Formula	Space group	Functional	Fermi-level DOS including spin-orbit effects [per eV per atom]
Zr6AuBi2	P-62m	r2SCAN meta-GGA	0.62